Relaxed structures from a DFT study of atomic P on the Al-terminated NiAl(100) surface; 1.5 P atoms/nm²

They can include metastable forms, forms that only their symmetry keeps from distorting, and reference structures, such as a clean host or a free molecule. Many lattices were held, and may come from another functional. Learned potentials proposed many of the starting structures, and made any amorphous part.

A slab (40 Al, 32 Ni and 1 P atoms), relaxed in rev-vdW-DF2 with the first 24 atoms held:
73
Lattice="8.1419 0 0 0 8.1419 0 0 0 25" pbc="T T F"
Al 2.035 0 5.5
Al 6.106 0 5.5
Al 0 2.035 5.5
Al 4.071 2.035 5.5
Al 2.035 4.071 5.5
Al 6.106 4.071 5.5
Al 0 6.106 5.5
Al 4.071 6.106 5.5
Ni 0 0 6.939
Ni 4.071 0 6.939
Ni 2.035 2.035 6.939
Ni 6.106 2.035 6.939
Ni 0 4.071 6.939
Ni 4.071 4.071 6.939
Ni 2.035 6.106 6.939
Ni 6.106 6.106 6.939
Al 2.035 0 8.379
Al 6.106 0 8.379
Al 0 2.035 8.379
Al 4.071 2.035 8.379
Al 2.035 4.071 8.379
Al 6.106 4.071 8.379
Al 0 6.106 8.379
Al 4.071 6.106 8.379
Ni 0 0 9.83
Ni 4.071 0 9.82
Ni 2.036 2.035 9.839
Ni 6.106 2.035 9.839
Ni 0 4.071 9.845
Ni 4.07 4.071 9.83
Ni 2.036 6.107 9.839
Ni 6.106 6.107 9.839
Al 2.041 0 11.261
Al 6.101 0 11.261
Al -0.001 2.03 11.259
Al 4.071 2.03 11.261
Al 2.041 4.071 11.26
Al 6.1 4.071 11.259
Al -0.001 6.112 11.259
Al 4.071 6.112 11.261
Ni 0 0 12.68
Ni 4.071 0 12.695
Ni 2.04 2.03 12.687
Ni 6.101 2.03 12.687
Ni -0.001 4.071 12.651
Ni 4.071 4.071 12.68
Ni 2.04 6.112 12.687
Ni 6.101 6.112 12.687
Al 2.026 0 14.143
Al 6.116 0 14.143
Al 0 2.022 14.123
Al 4.071 2.045 14.143
Al 2.049 4.071 14.123
Al 6.092 4.071 14.123
Al 0 6.121 14.123
Al 4.071 6.097 14.143
Ni 0 4.071 15.489
Ni 4.071 0 15.56
Ni 2.025 2.046 15.627
Ni 6.116 2.046 15.627
Ni 2.025 6.097 15.627
Ni 6.116 6.096 15.627
Ni 0 0 15.712
Ni 4.071 4.071 15.711
Al 2.032 0.001 16.994
Al 6.11 0 16.994
Al 4.071 2.039 16.994
Al 0 2.093 16.989
Al 1.978 4.071 16.989
Al 6.163 4.071 16.989
Al 0 6.05 16.989
Al 4.07 6.103 16.994
P 4.071 0 18.4

A slab (40 Al, 32 Ni and 1 P atoms), relaxed in rev-vdW-DF2 with the first 24 atoms held:
73
Lattice="8.1419 0 0 0 8.1419 0 0 0 25" pbc="T T F"
Al 2.035 0 5.5
Al 6.106 0 5.5
Al 0 2.035 5.5
Al 4.071 2.035 5.5
Al 2.035 4.071 5.5
Al 6.106 4.071 5.5
Al 0 6.106 5.5
Al 4.071 6.106 5.5
Ni 0 0 6.939
Ni 4.071 0 6.939
Ni 2.035 2.035 6.939
Ni 6.106 2.035 6.939
Ni 0 4.071 6.939
Ni 4.071 4.071 6.939
Ni 2.035 6.106 6.939
Ni 6.106 6.106 6.939
Al 2.035 0 8.379
Al 6.106 0 8.379
Al 0 2.035 8.379
Al 4.071 2.035 8.379
Al 2.035 4.071 8.379
Al 6.106 4.071 8.379
Al 0 6.106 8.379
Al 4.071 6.106 8.379
Ni 2.028 2.038 9.828
Ni 6.11 2.031 9.84
Ni 0.007 4.071 9.821
Ni 4.066 4.073 9.838
Ni 2.033 6.115 9.836
Ni 6.114 6.103 9.839
Ni 0.006 8.138 9.849
Ni 4.06 8.14 9.835
Al 6.125 4.068 11.246
Al 2.032 0.009 11.284
Al 0.007 2.041 11.272
Al 4.053 2.031 11.253
Al 2.031 4.085 11.266
Al 0.015 6.091 11.278
Al 4.064 6.111 11.261
Al 6.098 8.133 11.257
Ni 4.054 0.006 12.688
Ni 6.079 2.029 12.655
Ni 2.046 2.107 12.733
Ni 0.053 4.059 12.739
Ni 4.064 4.067 12.656
Ni 6.1 6.09 12.68
Ni 8.133 8.133 12.67
Ni 2.064 6.082 12.765
Al 6.101 4.052 14.042
Al 2.036 0.06 14.122
Al 8.117 2.031 14.13
Al 0.011 6.074 14.132
Al 6.11 8.133 14.092
Al 4.045 2.089 14.168
Al 4.092 6.058 14.165
Al 2.076 4.083 14.327
Ni 4.116 0.02 15.54
Ni 2.043 6.245 15.529
Ni 6.081 1.957 15.585
Ni 6.159 6.139 15.594
Ni 0.003 8.122 15.564
Ni 1.891 2.022 15.689
Ni 7.917 3.992 15.68
Al 5.52 4.041 16.628
Ni 2.969 4.123 16.815
Al 3.974 1.958 16.977
Al 8.109 6.091 16.972
Al 4.117 6.225 16.966
Al 1.997 8.132 17.046
Al 6.087 8.122 17.015
Al 7.976 1.891 17.098
P 0.942 3.901 17.705
Al 2.113 5.862 18.572

A slab (40 Al, 32 Ni and 1 P atoms), relaxed in rev-vdW-DF2 with the first 24 atoms held:
73
Lattice="8.1419 0 0 0 8.1419 0 0 0 25" pbc="T T F"
Al 2.035 0 5.5
Al 6.106 0 5.5
Al 0 2.035 5.5
Al 4.071 2.035 5.5
Al 2.035 4.071 5.5
Al 6.106 4.071 5.5
Al 0 6.106 5.5
Al 4.071 6.106 5.5
Ni 0 0 6.939
Ni 4.071 0 6.939
Ni 2.035 2.035 6.939
Ni 6.106 2.035 6.939
Ni 0 4.071 6.939
Ni 4.071 4.071 6.939
Ni 2.035 6.106 6.939
Ni 6.106 6.106 6.939
Al 2.035 0 8.379
Al 6.106 0 8.379
Al 0 2.035 8.379
Al 4.071 2.035 8.379
Al 2.035 4.071 8.379
Al 6.106 4.071 8.379
Al 0 6.106 8.379
Al 4.071 6.106 8.379
Ni 0.005 0.003 9.839
Ni 4.066 0.002 9.833
Ni 2.035 2.035 9.819
Ni 6.105 2.035 9.831
Ni 0.005 4.067 9.839
Ni 4.066 4.069 9.833
Ni 2.037 6.106 9.831
Ni 6.105 6.106 9.846
Al 2.036 0.009 11.271
Al 6.105 0.004 11.258
Al 0.009 2.035 11.269
Al 4.056 2.035 11.261
Al 2.036 4.061 11.27
Al 6.105 4.067 11.258
Al 0.008 6.106 11.262
Al 4.066 6.106 11.262
Ni 0.004 0.007 12.689
Ni 4.066 -0.001 12.7
Ni 6.099 2.035 12.665
Ni 0.004 4.064 12.689
Ni 4.066 4.071 12.7
Ni 2.045 6.106 12.68
Ni 6.106 6.106 12.655
Ni 2.026 2.035 12.752
Al 6.108 0.024 14.125
Al 4.086 2.035 14.108
Al 6.109 4.046 14.125
Al 0.024 6.106 14.113
Al 4.056 6.106 14.144
Al 8.107 2.035 14.162
Al 2.035 4.095 14.163
Al 2.035 8.118 14.163
Ni 6.122 6.106 15.456
Ni 2.055 2.035 15.575
Ni 8.14 4.088 15.59
Ni 8.139 8.125 15.59
Ni 4.081 0.024 15.651
Ni 4.082 4.047 15.651
Ni 2.05 6.106 15.725
Ni 6.037 2.035 15.792
P 4.003 2.035 16.799
Al 0.02 2.035 16.992
Al 6.139 4.158 17.004
Al 4.146 6.106 16.991
Al 8.092 6.106 16.968
Al 6.138 8.054 17.004
Al 1.997 4.117 17.112
Al 1.997 8.095 17.112
Al 2.362 2.035 18.641

A slab (40 Al, 32 Ni and 1 P atoms), relaxed in rev-vdW-DF2 with the first 24 atoms held:
73
Lattice="8.1419 0 0 0 8.1419 0 0 0 25" pbc="T T F"
Al 2.035 0 5.5
Al 6.106 0 5.5
Al 0 2.035 5.5
Al 4.071 2.035 5.5
Al 2.035 4.071 5.5
Al 6.106 4.071 5.5
Al 0 6.106 5.5
Al 4.071 6.106 5.5
Ni 0 0 6.939
Ni 4.071 0 6.939
Ni 2.035 2.035 6.939
Ni 6.106 2.035 6.939
Ni 0 4.071 6.939
Ni 4.071 4.071 6.939
Ni 2.035 6.106 6.939
Ni 6.106 6.106 6.939
Al 2.035 0 8.379
Al 6.106 0 8.379
Al 0 2.035 8.379
Al 4.071 2.035 8.379
Al 2.035 4.071 8.379
Al 6.106 4.071 8.379
Al 0 6.106 8.379
Al 4.071 6.106 8.379
Ni 4.069 0.038 9.848
Ni 6.138 2.047 9.847
Ni 4.075 4.075 9.819
Ni 1.99 6.098 9.841
Ni 6.104 6.087 9.818
Ni 0.015 8.136 9.837
Ni 2.045 2.03 9.857
Ni 8.133 4.056 9.856
Al 4.051 6.116 11.125
Al 6.157 8.124 11.239
Al 0.051 2.006 11.313
Al 4.108 2.128 11.276
Al 2.038 4.047 11.274
Al 6.099 4.076 11.318
Al 8.032 6.085 11.284
Al 2.031 8.121 11.293
Ni 4.208 0.159 12.595
Ni 2.116 2.023 12.749
Ni 6.21 1.955 12.713
Ni 0.006 4.037 12.744
Ni 1.743 5.986 12.724
Ni 4.071 4.197 12.803
Ni 8.127 8.063 12.779
Ni 5.946 6.157 12.89
P 3.719 6.381 13.505
Al 2.043 0.013 14.135
Al 4.173 1.919 14.204
Al 6.225 3.882 14.176
Al 2.024 4.044 14.229
Al 0.082 2.02 14.25
Al 6.251 0.069 14.4
Al 8.058 6.111 14.385
Al 5.141 5.954 15.264
Ni 2.729 6.083 15.506
Ni 2.115 2.059 15.641
Ni 4.139 3.829 15.566
Ni 6.281 2.029 15.819
Ni 0.118 4.133 15.846
Ni 0.286 0.09 15.886
Ni 4.836 7.964 16.582
Ni 6.784 6.383 16.771
Al 2.505 0.022 16.867
Al 4.221 2.02 17.084
Al 2.338 4.03 17.133
Al 6.167 4.095 17.067
Al 0.849 6.131 17.163
Al 0.308 2.199 17.258
Al 4.18 5.926 17.708
Al 6.751 0.401 17.771

A slab (40 Al, 32 Ni and 1 P atoms), relaxed in rev-vdW-DF2 with the first 24 atoms held:
73
Lattice="8.1419 0 0 0 8.1419 0 0 0 25" pbc="T T F"
Al 2.035 0 5.5
Al 6.106 0 5.5
Al 0 2.035 5.5
Al 4.071 2.035 5.5
Al 2.035 4.071 5.5
Al 6.106 4.071 5.5
Al 0 6.106 5.5
Al 4.071 6.106 5.5
Ni 0 0 6.939
Ni 4.071 0 6.939
Ni 2.035 2.035 6.939
Ni 6.106 2.035 6.939
Ni 0 4.071 6.939
Ni 4.071 4.071 6.939
Ni 2.035 6.106 6.939
Ni 6.106 6.106 6.939
Al 2.035 0 8.379
Al 6.106 0 8.379
Al 0 2.035 8.379
Al 4.071 2.035 8.379
Al 2.035 4.071 8.379
Al 6.106 4.071 8.379
Al 0 6.106 8.379
Al 4.071 6.106 8.379
Ni 2.038 2.037 9.832
Ni 6.104 2.037 9.831
Ni 0 4.079 9.808
Ni 4.071 4.063 9.836
Ni 2.021 6.102 9.845
Ni 6.121 6.102 9.846
Ni 0 8.136 9.826
Ni 4.071 0.008 9.852
Al 0 2.043 11.209
Al 4.071 6.102 11.248
Al 2.02 0.005 11.262
Al 6.122 0.005 11.262
Al 4.071 2.044 11.277
Al 2.017 4.06 11.27
Al 6.125 4.06 11.27
Al 0 6.096 11.292
Ni 4.071 0.002 12.63
Ni 1.955 2.041 12.747
Ni 6.187 2.041 12.748
Ni 4.071 4.081 12.654
Ni 2.036 6.094 12.673
Ni 6.105 6.094 12.673
Ni 0 0.074 12.755
Ni 0 3.973 12.81
P 0.001 1.991 14.123
Al 4.071 2.067 14.105
Al -0.001 6.082 14.148
Al 4.071 6.103 14.121
Al 2.066 8.089 14.106
Al 6.076 8.089 14.106
Al 2.109 4.116 14.161
Al 6.033 4.116 14.161
Ni 4.071 0.042 15.495
Ni 1.96 2.002 15.497
Ni 6.182 2.002 15.496
Ni 0.001 3.885 15.472
Ni 0 0 15.622
Ni 2.049 6.124 15.614
Ni 6.092 6.124 15.616
Ni 4.071 4.119 15.775
Al 4.071 2.008 16.913
Al 2.071 0.015 16.961
Al 6.07 0.016 16.961
Al 2.002 4.036 17.033
Al 6.141 4.034 17.033
Al 0 6.039 16.98
Al 4.07 6.201 16.981
Al 0.001 1.963 17.144
Al 0.001 4.044 18.729

A slab (40 Al, 32 Ni and 1 P atoms), relaxed in rev-vdW-DF2 with the first 24 atoms held:
73
Lattice="8.1419 0 0 0 8.1419 0 0 0 25" pbc="T T F"
Al 2.035 0 5.5
Al 6.106 0 5.5
Al 0 2.035 5.5
Al 4.071 2.035 5.5
Al 2.035 4.071 5.5
Al 6.106 4.071 5.5
Al 0 6.106 5.5
Al 4.071 6.106 5.5
Ni 0 0 6.939
Ni 4.071 0 6.939
Ni 2.035 2.035 6.939
Ni 6.106 2.035 6.939
Ni 0 4.071 6.939
Ni 4.071 4.071 6.939
Ni 2.035 6.106 6.939
Ni 6.106 6.106 6.939
Al 2.035 0 8.379
Al 6.106 0 8.379
Al 0 2.035 8.379
Al 4.071 2.035 8.379
Al 2.035 4.071 8.379
Al 6.106 4.071 8.379
Al 0 6.106 8.379
Al 4.071 6.106 8.379
Ni 2.048 2.041 9.833
Ni 6.112 2.039 9.836
Ni 0.015 4.079 9.831
Ni 6.092 6.098 9.831
Ni 4.059 8.137 9.832
Ni 8.136 8.138 9.836
Ni 4.073 4.079 9.857
Ni 2.034 6.098 9.857
Al 0.025 2.052 11.242
Al 6.082 8.124 11.242
Al 4.08 2.039 11.26
Al 2.047 4.066 11.287
Al 6.132 4.075 11.263
Al 4.059 6.111 11.286
Al 8.117 6.102 11.263
Al 2.026 8.139 11.259
Ni 8.102 0.009 12.644
Ni 6.148 2.025 12.644
Ni 4.05 0.038 12.694
Ni 2.055 1.997 12.695
Ni 4.16 4.047 12.712
Ni 8.14 4.084 12.742
Ni 1.948 6.131 12.71
Ni 6.11 6.092 12.742
Al 6.119 0.008 14.091
Al 8.13 2.026 14.095
Al 2.098 4.045 14.075
Al 4.011 6.135 14.074
Al 4.191 2.068 14.167
Al 6.165 4.065 14.24
Al 8.085 6.112 14.239
Al 1.915 8.108 14.17
Ni 3.974 0.01 15.532
Ni 2.135 2.028 15.529
Ni 4.078 4.183 15.534
Ni 2.031 5.997 15.535
Ni 0.253 3.915 15.611
Ni 5.857 6.266 15.614
Ni 6.225 2.877 16.432
Ni 8.031 7.312 16.422
Al 6.02 0.338 16.78
Al 0.095 1.711 16.79
Al 2.053 0.003 16.975
Al 4.057 2.039 16.971
P 7.127 5.091 17.032
Al 2.209 3.905 17.117
Al 3.899 6.275 17.118
Al 5.062 4.259 18.068
Al 1.046 5.924 18.064
